Crystal	Space group	Case	Functional	Remark	Result
RbLaTa2O7	P4/mmm	-	r2SCANh	-	heat of formation -3.2 eV per atom
Ir2S4Zn	Pnma	hydrogen interstitial defect	a hydrogen-like model (on r2SCAN's band mass)	a hydrogen-like estimate	donor ionisation energy (EC − ED) 0.05 eV; deepest defect energy level (above the VBM or below the CBM, whichever is closer) 0.05 eV
MgNi4Zn5Ge2	Imma	-	RPBE	+1.10 eV on another face	E_ads(O) − E_ads(CO) (RPBE) 0.75 eV
BaCa2F8Sr	I4/mmm	-	r2SCAN meta-GGA	-	magnetic moment per atom 0.0 μB per atom